DFT results

According to DFT-PBEsol, lithium lanthanum fluoride (LiLaF4) [P-6m2, no. 187] has a crystal density of 5.083 g/cm3, an average nearest-neighbor distance ⟨d_NN⟩ of 2.354 Å, a unit cell dimension a of 4.020 Å, a c lattice constant of 5.178 Å and an average distance from the Li site to its 3 nearest neighbors of 2.321 Å.

At the DFT-PBEsol level, Ru2NiAl3 intermetallic [Cmmm, no. 65] ((001) in-plane biaxial strain of +0.75%) shows a unit cell dimension a of 4.130 Å, a b-axis length of 12.43 Å, a c lattice constant of 3.002 Å, a crystal density of 7.366 g/cm3, an average nearest-neighbor distance ⟨d_NN⟩ of 2.527 Å and a minimum first-shell coordination distance d_min of Ru of 2.501 Å.

According to DFT-PBE, TiPt3Si4 [Pm] has an enthalpy of formation of -0.6 eV atom⁻¹.

At the DFT-PBEsol level, magnesium zinc tin oxide (MgZnSnO4) [Imma, no. 74] (under biaxial strain of +3% in the (001) plane, other dimensions fixed) shows a CBM effective mass of 0.26 m_0.

At the DFT-PBEsol level, PbTiO2S [P4/mmm, no. 123] shows a frequency of the lowest Γ-point optical mode (negative values denote imaginary frequencies) of -291.8 cm-1.

According to AM05, T2-Mo5B2Si has a density of states within about 0.4 eV of the Fermi energy of 0.614 states/eV per atom.

At the RPBE level, tantalum pentoxide [Pmm2, no. 25] shows a harmonic mean of the directional hole effective masses of 1.840 m_0.

According to DFT-PBEsol, ordered PbSe0.5Te0.5 [P4/mmm, no. 123] has an atomic volume of 31 Å3/atom.

According to DFT (LDA), TaSbO5 [I4mm, no. 107] (at p = 5 GPa) has an atomic volume of 18 Å3/atom.

According to SevenNet-l3i5 (machine-learned potential), Cd4Hg4Te7Se [P3m1] (+1.6% biaxial strain in the (10-10) plane) has an atomic volume of 37 Å3/atom.

According to DFT-PBEsol, Fe2NF [R-3m, no. 166] has an enthalpy of formation of -0.6 eV atom⁻¹.

In the lab, AlAs (zincblende, F-43m) shows a smallest direct gap of 3.14 eV (300 K, transmission). According to DFT-HSE06, wurtzite aluminum arsenide has a computed E_g^dir of 2.429 eV.

At the DFT-r2SCAN level, cesium sodium selenide (CsNaSe) [F-43m, no. 216] shows a crystal density of 3.195 g/cm3, an average nearest-neighbor distance ⟨d_NN⟩ of 3.410 Å, a unit cell dimension a of 7.874 Å and an average distance from the Cs site to its 4 nearest neighbors of 3.410 Å.

At the DFT-r2SCAN level, PtCu4 intermetallic [R-3m, no. 166] ((0001) in-plane biaxial strain of +0.5%) shows a density of states within about 0.2 eV of the Fermi energy of 0.325 states/eV per atom, a strain energy of 0.661 meV per atom and an average in-plane stress (tensile positive) of 1.797 GPa.

According to PBE+D3(BJ), bismuth vanadium sulfide (BiVS4) [P2/m, no. 10] (-1.5% [010] uniaxial strain) (remark: doubtful: the average over energy may be far from the value at the Fermi level itself, and can even change the other way) has a density of states within about 0.2 eV of the Fermi energy of 0.348 states/eV per atom.

At the DFT-r2SCAN level, potassium bismuth sulfide [R-3m, no. 166] (remark: without LO-TO splitting) shows a highest optical phonon frequency at Γ of 254 cm-1.

At the GFN1-xTB (tight binding) level, platinum cobalt nickel silicide (PtCo2NiSi8) [C2/m, no. 12] shows a G_VRH of 27.25 GPa, a Hill-averaged Young's modulus of 76.44 GPa, a Poisson's ratio (Hill) of 0.403, a polycrystalline longitudinal elastic wave velocity v_l of 5.490 km/s, a S-wave velocity of the polycrystalline material of 2.216 km/s and a Debye temperature from elastic wave velocities of 303.8 K.

At the DFT-HSE06 level, scandium indium aluminum nitride (Sc3In3AlN7) [Cm, no. 8] shows a computed E_g^dir of 2.469 eV.

According to DFT-PBE, Ta2CN [Pmmn, no. 59] has a computed energy band gap of 0.0 eV.

According to DFT-HSE06, chromium niobium sulfide (CrNbS4) [Cmmm, no. 65] (magnetic ordering: ferromagnetic) has a largest on-site spin moment of 2.889 μB.

According to DFT-r2SCAN, WPBr [P-6m2, no. 187] (remark: doubtful: it includes the strain energy of another functional's geometry) has an enthalpy of formation of 0.2 eV atom⁻¹.

At the revPBE+D3(BJ) level, a 2D sheet of zinc chloride (biaxial strain ε_∥ = +1%) shows an ionization potential of 7.8 eV.

According to PBE+D3(BJ), Mg2PI [P3m1] has a crystal density of 2.949 g/cm3, an average nearest-neighbor distance ⟨d_NN⟩ of 2.535 Å, a unit cell dimension a of 4.287 Å, a c lattice constant of 7.305 Å and an average distance from the Mg site to its first coordination shell of 2.454 Å.

According to DFT-r2SCAN, tantalum niobium vanadium carbide (TaNbVC2) [R3m, no. 160] (+1.5% [0001] uniaxial strain) has an atomic volume of 12 Å3/atom.

According to MACE-MPA-0 (machine-learned potential), Au2SnBi intermetallic [P-6m2, no. 187] has a frequency of the lowest Γ-point optical mode (negative values denote imaginary frequencies) of 50.14 cm-1.

At the DFT-PBE level, a 2D sheet of WTeSe (remark: doubtful) shows an ionization potential of 4.6 eV.

According to DFT-PBEsol, a 2D sheet of SnGeS2Se2 has an enthalpy of formation of -0.3 eV atom⁻¹.

As measured, HgTe (F-43m) has a band gap of 0.0 eV (300 K). At the PBEsol0 level, wurtzite HgTe [P63mc] (remark: doubtful: the k-mesh, or the interpolation on it, may be too coarse) shows a computed energy band gap of 0.6 eV.

At the DFT-PBEsol level, a sheet of HfTi2Se5Te (on the lattice of HfZr2Se5Te) (remark: doubtful) shows a density of states within about 0.2 eV of the Fermi energy of 0.196 states/eV per atom.

At the PET-MAD-S 1.6 (machine-learned potential) level, rubidium tetrachloropalladate [P4/mmm, no. 123] shows an atomic volume of 32 Å3/atom.

According to PBE+U, europium indium silicide (Eu2InSi2) [P4/mbm, no. 127] has a largest on-site spin moment of 6.730 μB.

According to DFT-PBEsol, manganese chromium titanium oxide (MnCrTi2O6) [R3, no. 146] (remark: not the ground state) has a largest on-site spin moment of 4.081 μB.